cubic Ti3SnO in No. 221, (3 1 0) slab by r²SCAN+rVV10 => surface energy 1.65 J/m2
orthorhombic ScMnCo in No. 74, (0 3 1) slab by r2SCAN => surface energy 1.91 J/m2
orthorhombic NiCu2Au5 in No. 55, (2 0 1) slab, spin polarisation off by r2SCAN => surface energy 1.12 J/m2
monoclinic Li2ZnSnSe2S2 in No. 7, (1 0 1) slab by r2SCAN => surface energy 0.43 J/m2
MgSiAs2 in Pna21, (110) surface by r2SCAN (remark: may be polar) => surface energy 0.72 J/m2
triclinic CdAl3PbAs5 in No. 1, (1 1 1) slab by r2SCAN => surface energy 0.68 J/m2
tetragonal Ra2P in No. 122, (1 1 2) slab by r²SCAN+D4 => surface energy 0.40 J/m2
cubic MgTiOsIr in No. 216, (3 1 1) slab by r2SCAN => surface energy 2.42 J/m2
cubic FeCo3Ga4 in No. 229, (3 2 1) slab by r2SCAN => surface energy 1.77 J/m2
Y2ReIr3 in R-3m, (20-25) surface by r2SCAN => surface energy 2.16 J/m2
Ni26RuPt50Zn in P3, (0001) surface by r2SCAN => surface energy 1.14 J/m2
orthorhombic Y2ZnTe4 in No. 62, (2 0 1) slab by r2SCAN => surface energy 0.47 J/m2
gamma-LiBO2, (1 1 0) slab by r2SCAN => surface energy 0.89 J/m2
tetragonal CsSr3Zn3Si20 in No. 131, (1 1 2) slab by r2SCAN => surface energy 0.92 J/m2
trigonal Cu23O12 in No. 164, (0001) slab by r²SCAN+U+rVV10 => surface energy 0.68 J/m2
rhombohedral HgIn2S4 in No. 160, (02-21) slab by r²SCAN+rVV10 => surface energy 0.53 J/m2
rhombohedral SrPd7ClF15 in No. 146, (11-23) slab by r2SCAN (remark: may be polar) => surface energy 0.65 J/m2
monoclinic CoRh2S4 in No. 12, (0 0 1) slab, spin polarisation off by r²SCAN+rVV10 => surface energy 1.23 J/m2
LiAgF4 in C2/c, (111) surface by r²SCAN+rVV10 => surface energy 0.48 J/m2
orthorhombic CaSc3O5 in No. 63, (0 1 2) slab by r2SCAN => surface energy 1.32 J/m2
rhombohedral GeS2 in No. 166, (01-15) slab by r²SCAN+rVV10 => surface energy 0.22 J/m2
SmPt3Ge in P4/nmm, (201) surface by r2SCAN => surface energy 1.17 J/m2
TiMoN2 in Pmm2, (013) surface by r2SCAN => surface energy 2.82 J/m2
monoclinic Tl2CuVSe4 in No. 5, (1 0 -1) slab by r²SCAN+rVV10 => surface energy 0.27 J/m2